First-principles data

Crystal; System; Theory; Remark; Result
Q³ α-cristobalite SiO2(101) surface (4.9 SiOH nm⁻²); "band of the bend of OH bonded to Si (mixed with the motion of the slab's own bonds; the higher in wavenumber of 2 such; 3 modes per cell) at the reacting site before the step Mo(CO)6 → Mo(CO)5* + CO, cell area 1.6 nm²"; GGA-PBEsol; not checked against measurements; infrared intensity (per cell, field normal to the surface) 51 km/mol
(2×1)-reconstructed Si(100) surface with each dimer capped by one OH and one H and all OH on the same side of the row; "band of the skeletal bend at N bonded to two C and Hf (mixed with the skeletal bend at Hf bonded to three N and O; 2 modes per cell) at the reacting site after the step O-H* + Hf(NEtMe)4 → O-Hf(NEtMe)3* + HNEtMe, cell area 1.2 nm²"; GGA-PBEsol; "not checked against measurements; the product may have lower forms; rough, from few k-points"; infrared intensity (per cell, summed over both in-plane directions) 110 km/mol